Computed values

With r2SCAN meta-GGA, we obtain for an In atom (bonded to 5 O; 3.97 Å from the defect) at an O vacancy holding two H (charge +2; as one H on metal and a hydroxyl; the missing O was bonded to 2 In, 1 Ga and 1 Zn; nearest metals In at 2.0 Å, In at 2.2 Å, Ga at 2.2 Å, Zn at 2.9 Å and Ga at 3.4 Å) in amorphous In-Ga-Zn oxide (In:Ga:Zn = 3:1:2) (remark: such values missed their lab check, which had only other elements; a learned potential made the glass) a quadrupole coupling C_Q of ¹¹⁵In of -221 MHz and a field-gradient asymmetry η of 0.40.
Calculations on an In atom (bonded to 5 O; 3.57 Å from the defect) at interstitial H (charge +1; as a hydroxyl; nearest metals Zn at 2.6 Å, In at 2.6 Å, In at 2.7 Å, Ga at 3.4 Å and Ga at 3.4 Å) in a-InGaZnO4 (cooling rate 270 K/ps) with HSE06 on r²SCAN geometries (remark: such values missed their lab check, which had only other elements; a learned potential made the glass; the sign means little, as η is near 1) yield a quadrupole coupling C_Q of ¹¹⁵In of 219 MHz.
Calculations on an In atom (bonded to 5 O at 2.13 to 2.19 Å) in amorphous In-Ga-Zn oxide (In:Ga:Zn = 5:1:3) (defect-free, quenched sample 1) with r2SCAN meta-GGA (remark: such values missed their lab check, which had only other elements; a learned potential made the glass; the sign means little, as η is near 1) yield a quadrupole coupling C_Q of ¹¹⁵In of 156 MHz and a field-gradient asymmetry η of 0.99.
With HSE06 on r²SCAN geometries, we obtain for an In atom (bonded to 5 O; to 6 O without the defect; 2.60 Å from the defect) at interstitial H (charge +1; as a hydroxyl; nearest metals Ga at 2.4 Å, In at 2.6 Å, In at 2.6 Å, In at 2.9 Å and In at 3.2 Å) in amorphous In-Ga oxide (In:Ga = 1:1) (remark: such values missed their lab check, which had only other elements; a learned potential made the glass) a quadrupole coupling C_Q of ¹¹⁵In of 364 MHz.
Calculations on an In atom (bonded to 5 O at 2.02 to 2.27 Å) in amorphous InGaZnO_x (In/Ga/Zn molar ratio 2/1/2) (defect-free, melt-quenched sample 3) with r²SCAN with semicore states (remark: such values missed their lab check, which had only other elements; a learned potential made the glass; the sign means little, as η is near 1) yield a quadrupole coupling C_Q of ¹¹⁵In of -213 MHz.
With r2SCAN meta-GGA, we obtain for an In atom (bonded to 6 O; 3.63 Å from the defect) at an O vacancy holding two H (charge +2; as one H on metal and a hydroxyl; the missing O was bonded to 1 In and 2 Zn; nearest metals Zn at 1.9 Å, In at 2.2 Å, Zn at 2.4 Å, In at 3.1 Å and Zn at 3.6 Å) in amorphous In-Ga-Zn oxide (In:Ga:Zn = 2:1:3) (remark: such values missed their lab check, which had only other elements; a learned potential made the glass) a quadrupole coupling C_Q of ¹¹⁵In of -165 MHz and a field-gradient asymmetry η of 0.43.
Calculations on an In atom (bonded to 6 O; 2.74 Å from the defect) at an O vacancy holding two H (charge +2; as one H on metal and a hydroxyl; the missing O was bonded to 2 In and 2 Zn; nearest metals In at 2.0 Å, Zn at 2.1 Å, In at 2.7 Å, Zn at 3.3 Å and Zn at 3.4 Å) in a-In-Zn-O (cation ratio In:Zn = 2:1) with HSE06 on r²SCAN geometries (remark: such values missed their lab check, which had only other elements; a learned potential made the glass; the sign means little, as η is near 1) yield a quadrupole coupling C_Q of ¹¹⁵In of -177 MHz.
With LAK on r²SCAN geometries, we obtain for an In atom (bonded to 5 O; 3.47 Å from the defect) at an O vacancy holding one H (charge +1; as H on metal; the missing O was bonded to 3 In; nearest metals In at 2.1 Å, In at 2.3 Å, In at 2.5 Å, In at 3.1 Å and In at 3.2 Å) in a-In-Zn-O (cation ratio In:Zn = 5:1) (remark: such values missed their lab check, which had only other elements; a learned potential made the glass) a quadrupole coupling C_Q of ¹¹⁵In of 124 MHz.
With HSE06 on r²SCAN geometries, we obtain for an In atom (bonded to 5 O; to 6 O without the defect; 2.28 Å from the defect) at an O vacancy (charge 0; the missing O was bonded to 3 In and 1 Ga; nearest metals Ga at 1.4 Å, In at 1.8 Å, In at 2.3 Å, In at 2.9 Å and Ga at 3.7 Å) in amorphous InGaZnO_x (In/Ga/Zn molar ratio 3/2/1) (remark: such values missed their lab check, which had only other elements; a learned potential made the glass; the structure isn't a minimum in HSE06) a quadrupole coupling C_Q of ¹¹⁵In of -227 MHz.
Calculations on an In atom (bonded to 5 O; 3.77 Å from the defect) at an O vacancy (charge +2; the missing O was bonded to 1 Ga and 2 Zn; nearest metals Zn at 1.9 Å, Zn at 2.1 Å, Ga at 2.6 Å, Ga at 3.1 Å and Zn at 3.2 Å) in amorphous In-Ga-Zn oxide (In:Ga:Zn = 1:1:2) with HSE06 on r²SCAN geometries (remark: such values missed their lab check, which had only other elements; a learned potential made the glass) yield a quadrupole coupling C_Q of ¹¹⁵In of -232 MHz.
With HSE06 on r²SCAN geometries, we obtain for an In atom (bonded to 5 O at 1.99 to 2.31 Å) in a-In-Ga-O (cation ratio In:Ga = 3:1) (defect-free, melt-quenched sample 4) (remark: such values missed their lab check, which had only other elements; a learned potential made the glass) a quadrupole coupling C_Q of ¹¹⁵In of -451 MHz.
Calculations on an In atom (bonded to 5 O at 2.01 to 2.23 Å) in amorphous InGaZnO_x (In/Ga/Zn molar ratio 4/2/3) (defect-free, melt-quenched sample 4) with LAK on r²SCAN geometries (remark: such values missed their lab check, which had only other elements; a learned potential made the glass) yield a quadrupole coupling C_Q of ¹¹⁵In of -227 MHz.
With r2SCAN meta-GGA, we obtain for an In atom (neighbours O at 2.09, 2.13, 2.19, 2.20 and 2.28 Å; H at 2.00 Å; nearest metal Zn at 2.82 Å; 2.0 Å from the defect) at interstitial H (charge -1; as H on metal; nearest metals In at 2.0 Å, In at 2.1 Å, Zn at 2.4 Å, Zn at 2.6 Å and Zn at 2.7 Å) in a-In-Zn-O (cation ratio In:Zn = 1:3) (remark: such values missed their lab check, which had only other elements; a learned potential made the glass; usually not the lowest form at this charge) a quadrupole coupling C_Q of ¹¹⁵In of 122 MHz and a field-gradient asymmetry η of 0.63.
With HSE06 on r²SCAN geometries, we obtain for an In atom (bonded to 5 O; 3.82 Å from the defect) at an O vacancy holding one H (charge +1; as H on metal; the missing O was bonded to 3 In and 1 Zn; nearest metals Zn at 1.9 Å, In at 2.2 Å, In at 2.4 Å, In at 2.6 Å and In at 3.5 Å) in amorphous InGaZnO_x (In/Ga/Zn molar ratio 2/1/1) (remark: such values missed their lab check, which had only other elements; a learned potential made the glass) a quadrupole coupling C_Q of ¹¹⁵In of -191 MHz.
With r²SCAN with semicore states, we obtain for an In atom (bonded to 5 O at 2.03 to 2.19 Å) in amorphous InGaZnO_x (In/Ga/Zn molar ratio 10/1/1) (defect-free, melt-quenched sample 2) (remark: such values missed their lab check, which had only other elements; a learned potential made the glass) a quadrupole coupling C_Q of ¹¹⁵In of 409 MHz.
Calculations on an In atom (bonded to 5 O and 1 H; to 5 O without the defect; 2.21 Å from the defect) at an O vacancy holding one H (charge +1; as H on metal; the missing O was bonded to 4 In; nearest metals In at 2.0 Å, In at 2.5 Å, In at 2.6 Å, In at 3.0 Å and In at 3.7 Å) in amorphous In2O3 (a-In2O3) with LAK on r²SCAN geometries (remark: such values missed their lab check, which had only other elements; a learned potential made the glass) yield a quadrupole coupling C_Q of ¹¹⁵In of 317 MHz.
Calculations on an In atom (bonded to 5 O; to 6 O without the defect; 3.18 Å from the defect) at interstitial H (charge -1; as H on metal; nearest metals Zn at 1.7 Å, In at 2.1 Å, Ga at 2.2 Å, In at 3.2 Å and In at 3.7 Å) in amorphous InGaZnO_x (In/Ga/Zn molar ratio 4/1/1) with HSE06 on r²SCAN geometries (remark: such values missed their lab check, which had only other elements; a learned potential made the glass; usually not the lowest form at this charge; includes a lasting rearrangement of the glass) yield a quadrupole coupling C_Q of ¹¹⁵In of 209 MHz.
Calculations on an In atom (bonded to 5 O; 3.18 Å from the defect) at interstitial H (charge -1; as a hydroxyl; nearest metals Zn at 2.5 Å, Ga at 2.6 Å, In at 2.8 Å, In at 2.9 Å and In at 3.0 Å) in amorphous InGaZnO_x (In/Ga/Zn molar ratio 2/3/1) with LAK on r²SCAN geometries (remark: such values missed their lab check, which had only other elements; a learned potential made the glass; metals trap two of the electrons, and in HSE06 such forms are almost never as stable as charge +1; includes a lasting rearrangement of the glass) yield a quadrupole coupling C_Q of ¹¹⁵In of -312 MHz.
With HSE06 on r²SCAN geometries, we obtain for an In atom (bonded to 6 O at 2.12 to 2.35 Å) in amorphous InGaZnO_x (In/Ga/Zn molar ratio 2/2/1) (defect-free, melt-quenched sample 3) (remark: such values missed their lab check, which had only other elements; a learned potential made the glass) a quadrupole coupling C_Q of ¹¹⁵In of -176 MHz.
Calculations on an In atom (with a share of the trapped electrons; neighbours O at 2.08, 2.09 and 2.14 Å; nearest metal Zn at 2.77 Å; 1.24 Å from the defect) at an O vacancy (charge 0; the missing O was bonded to 3 In and 1 Zn; nearest metals In at 1.2 Å, Zn at 2.1 Å, In at 2.3 Å, In at 3.1 Å and In at 3.2 Å) in a-In-Zn-O (cation ratio In:Zn = 1:2) with LAK on r²SCAN geometries (remark: such values missed their lab check, which had only other elements; a learned potential made the glass; the structure isn't a minimum in HSE06) yield a quadrupole coupling C_Q of ¹¹⁵In of -176 MHz and a field-gradient asymmetry η of 0.66.
With r2SCAN meta-GGA, we obtain for an In atom (neighbours O at 2.07, 2.08 and 2.10 Å; H at 1.71 Å; nearest metal In at 3.15 Å; 1.71 Å from the defect) at an O vacancy holding one H (charge +1; as H on metal; the missing O was bonded to 4 In; nearest metals In at 1.9 Å, In at 2.3 Å, In at 2.3 Å, In at 2.4 Å and In at 3.8 Å) in amorphous In-Ga-Zn oxide (In:Ga:Zn = 5:1:6) (remark: such values missed their lab check, which had only other elements; a learned potential made the glass) a quadrupole coupling C_Q of ¹¹⁵In of -368 MHz and a field-gradient asymmetry η of 0.80.
Calculations on an In atom (bonded to 5 O; to 6 O without the defect; 3.55 Å from the defect) at an O vacancy holding two H (charge +2; as one H on metal and a hydroxyl; the missing O was bonded to 1 In and 3 Zn; nearest metals In at 2.0 Å, Zn at 2.1 Å, Zn at 2.3 Å, Zn at 2.8 Å and Zn at 3.1 Å) in amorphous In-Ga-Zn oxide (In:Ga:Zn = 3:1:1) with LAK on r²SCAN geometries (remark: such values missed their lab check, which had only other elements; a learned potential made the glass) yield a quadrupole coupling C_Q of ¹¹⁵In of 260 MHz.
With r2SCAN meta-GGA, we obtain for an In atom (bonded to 4 O; to 5 O without the defect; 2.82 Å from the defect) at an O vacancy (charge 0; the missing O was bonded to 1 In, 1 Ga and 2 Zn; nearest metals Ga at 1.7 Å, Zn at 1.7 Å, Zn at 1.9 Å, In at 2.8 Å and Ga at 3.5 Å) in amorphous In-Ga-Zn oxide (In:Ga:Zn = 1:3:6) (remark: such values missed their lab check, which had only other elements; a learned potential made the glass) a quadrupole coupling C_Q of ¹¹⁵In of 289 MHz and a field-gradient asymmetry η of 0.15.